First-principles data

Q: What does rev-vdW-DF2 give for Cp adsorbed on W(110)?
A: The shortest adsorbate-to-substrate C–W bond distance is 2.22 Å and the longest C-C bond length in the adsorbate is 1.52 Å.

Q: What does LAK on r²SCAN geometries give for an O atom (bonded to 2 In and 1 Ga; 2.96 Å from the defect) at an O vacancy holding two H (charge 0; as two H on metals; the missing O was bonded to 2 In and 1 Zn; nearest metals In at 2.0 Å, In at 2.1 Å, Zn at 2.2 Å, Ga at 2.9 Å and Zn at 3.3 Å) in a-InGaZnO4 (cooling rate 3 K/ps) (remark: such values missed their lab check; a learned potential made the glass)?
A: The ¹⁷O C_Q is 4.67 MHz.

Task: estimate the r²SCAN result for an In atom (bonded to 6 O; to 5 O without the defect; 3.40 Å from the defect) at an O vacancy (charge +2; the missing O was bonded to 3 In and 1 Zn; nearest metals In at 2.3 Å, In at 2.7 Å, Zn at 2.7 Å, In at 2.8 Å and In at 3.4 Å) in amorphous InGaZnO_x (In/Ga/Zn molar ratio 5/1/3) (remark: not checked against measurements; a learned potential made the glass; includes a lasting rearrangement of the glass; without the cell's charged background, about 0.2 eV higher per unit of positive charge; with the core hole its sign may differ).
Answer: initial-state chemical shift of the In 1s binding energy from its mean in the defect-free film 0.25 eV and initial-state In 1s core-level binding energy shift relative to the same atom in the defect-free structure 0.04 eV

Q: What does PBEsol (partly with r²SCAN force constants) + T-matrix and Boltzmann transport give for tantalum substituting for gallium (Ta_Ga) in GaP (neutral charge state, spin moment 2 μ_B, defect density 1×10²⁰ cm⁻³) (remark: the same calculation in r2SCAN missed its lab check; leaves out scattering by the defect's spin or reorientation; from a small supercell, whose images affect the defect strongly)?
A: The κ_lat at 300 K with the defects modeled as pure mass disorder is 36.1 W m-1 K-1 and the lattice thermal conductivity at 300 K with defect scattering from force-constant changes only is 56.7 W m-1 K-1.

Task: estimate the HISS result for a substitutional mercury impurity (Hg_Ge) in Ge (spin-polarized, total moment 1 μB at charge state -1 and 0 μB at charge state -2) (remark: such values missed their lab check).
Answer: luminescence band width at 0 K for capture of an electron by the defect with charge -1 0.09 eV and photoluminescence linewidth at 0 K for recombination of a valence-band hole with the defect in charge state -2 0.06 eV

Task: estimate the a collision-limit estimate on ωB97M(2)//PBE0-D3(BJ) result for the gas-phase reaction ZrCl3(SH) → ZrCl3 + SH (remark: not checked against measurements).
Answer: upper limit of log10 k∞ (k∞ in s⁻¹) at 200 °C -22.7, upper limit of log10 k∞ (k∞ in s⁻¹) at 300 °C -15.8 and upper limit of log10 k∞ (k∞ in s⁻¹) at 400 °C -10.9

Task: estimate the r²SCAN+rVV10 result for the reaction Si-H* + Hf(NEtMe)4 → Si-Hf(NEtMe)3* + HNEtMe (ligand exchange on a hydrogen-ended surface) on H-passivated Si(100)-(2×1), each dimer atom bonded to one H (1.18 nm² simulation cell) (remark: not checked against measurements; a lower path may exist).
Answer: max(E_j − E_i) over all states i and later states j of the reaction path, including the desorbed state 0.83 eV

Task: estimate the GGA-PBEsol result for 5-atom Ni nucleus on a Rh(111) substrate (lowest-energy isomer identified, without surface reaction) (remark: the same calculation in r2SCAN+rVV10 missed its lab check).
Answer: cluster binding energy per atom vs. separated adatoms on the surface (positive = bound) 0.52 eV, detachment energy of one atom to an isolated adatom 0.86 eV, energy per atom relative to the bulk metal 0.64 eV, average energy per atom needed to remove all atoms of the cluster from the surface to vacuum as free atoms 4.82 eV and energy cost of dividing into two surface-bound clusters with 3 and 2 atoms 1.16 eV